{"formula": "GaLa2NiO6", "sg": "P2_1/c, monoclinic", "case": "start: HSE06", "xc": "G0W0@HSE06", "band gap by G0W0 from HSE06 [eV]": 1.91, "least direct gap within one spin by G0W0 from HSE06 [eV]": 2.14, "splitting of the conduction edge between the spins by G0W0 from HSE06 [eV]": 0.18, "splitting of the valence edge between the spins by G0W0 from HSE06 [eV]": 1.24}
{"formula": "WSi2O6", "sg": "C2/c", "case": "start: HSE06", "xc": "G0W0@HSE06", "band gap by G0W0 from HSE06 [eV]": 3.04, "least direct gap within one spin by G0W0 from HSE06 [eV]": 3.04, "splitting of the conduction edge between the spins by G0W0 from HSE06 [eV]": 0.00, "splitting of the valence edge between the spins by G0W0 from HSE06 [eV]": 0.00}